Calculated properties

[r2SCAN] orthorhombic HfZr2Ti2N5(010) surface (Immm, no. 71), 8.9 Å thin film: DOS within ~0.2 eV of EF = 0.487 states/eV per atom